Computed values

LiBa2NiN2 (space group Pmmm) was studied in r2SCAN, where its net magnetization equals 0.00 μ_B/atom.
Hf₃HgB₄ (space group P6̄m2) was studied in r2SCAN, where its net magnetization equals 0.00 μ_B/atom.
Within r2SCAN+rVV10, ReAlSi (space group P4/nmm) is found to have a net magnetization of 0.00 μ_B/atom.
Within r2SCAN, MgPt2Zn (space group P4/mmm) is found to have a net magnetization of 0.00 μ_B/atom.